monoclinic HfO2, substitutional B impurity at the Hf site, charge -1, atom: Hf with 7 O at 2.00 to 2.30 Å and 1 B at 2.55 Å, 2.6 Å from the defect by r2SCAN ΔSCF (remark: such values missed their lab check, which had only other elements; the frozen core may make Hf's shifts 10 to 20% too large) => Hf 4f binding energy shift with respect to the pristine bulk 0.07 eV, initial-state component of the hafnium 4f XPS chemical shift, referenced to the defect-free host 0.07 eV, core-hole screening component of the hafnium 4f XPS chemical shift vs. the defect-free crystal 0.00 eV
a-HfO2/a-SiO2 stack, Hf atom (bonded to 1 H at 1.93 Å and 6 O at 1.96 to 2.42 Å; bonded to the added H; 1.4 Å into the amorphous HfO2 from the interface) at interstitial H (charge -1; 3.0 Å into the amorphous HfO2 from the interface) in a stack by PBEsol ΔSCF on HSE06 geometries (remark: atoms' shifts narrowly missed their lab check; one small model of the interface; the frozen core made Hf's shifts 21% too large in test molecules) => defect-induced shift in the Hf 4f binding energy of the same atom -0.59 eV, Hf 4f core-level shift in the initial-state approximation, with respect to the same atom in the absence of the defect -0.47 eV, contribution of final-state screening to the hafnium 4f XPS shift compared with the same atom without the defect -0.12 eV
amorphous HfO2 between TiN(001) electrodes with 5.2 more O per nm², Hf atom (bonded to 5 O at 1.88 to 2.15 Å; bonded to the added O; 3.4 Å into the amorphous HfO2 from the electrode's outer plane) at interstitial O (4.3 Å into the amorphous HfO2 from the electrode's outer plane) in a stack by PBEsol ΔSCF on r2SCAN geometries (remark: atoms' shifts narrowly missed their lab check; one small model of the interface; the stack has a lower, rebuilt form; includes a wider rearrangement of the stack; atoms move off their sites; the frozen core made Hf's shifts 21% too large in test molecules) => defect-induced shift in the Hf 4f binding energy of the same atom -0.61 eV, Hf 4f core-level shift in the initial-state approximation, with respect to the same atom in the absence of the defect -0.71 eV, contribution of final-state screening to the hafnium 4f XPS shift compared with the same atom without the defect 0.10 eV
ZrHfO4 (#7), N interstitial defect, polar orthorhombic phase, Hf and Zr in alternate (001) planes, charge +1, atom: Hf with 6 O at 2.06 to 2.24 Å and 1 N at 2.17 Å, 2.2 Å from the defect by PBEsol ΔSCF on r2SCAN geometries (remark: such values missed their lab check, which had only other elements; the frozen core may make Hf's shifts 10 to 20% too large) => Hf 4f binding energy shift with respect to the pristine bulk -0.11 eV
monoclinic HfO2(010) between W(110) electrodes with 5.6 more O per nm², Hf atom (bonded to 6 O at 1.99 to 2.11 Å; 2.9 Å into the monoclinic HfO2(010) from the electrode's outer plane) in a stack by LAK ΔSCF on r2SCAN geometries (remark: atoms' shifts narrowly missed their lab check; one small model of the interface; a final state screened by an electron from the metal, up to 1 eV under the poorly screened one; the shift's zero is unsure by a few tenths of an eV; the frozen core made Hf's shifts 21% too large in test molecules) => core-level shift (CLS) of Hf 4f from its mean binding energy in (010)-oriented monoclinic HfO2 between 3 and 5.5 Å from the metal 0.01 eV
a-HfO2/a-Al2O3 stack, Hf atom (bonded to 7 O at 2.05 to 2.37 Å; 2.9 Å from the defect's centre; 3.1 Å into the amorphous HfO2 from the interface) at an O vacancy (charge +1; spin moment 1 μB; 1.7 Å into the amorphous HfO2 from the interface) in a stack by HSE06 ΔSCF (remark: atoms' shifts narrowly missed their lab check; one small model of the interface; the mean of any spin-split line; includes a wider rearrangement of the stack; the carrier is trapped on other atoms nearby; includes a move of the unpaired electrons, which photoemission may not show; the frozen core made Hf's shifts 21% too large in test molecules) => ΔEB(Hf 4f) referenced to the average line position inside the a-HfO2 layer without the defect 0.26 eV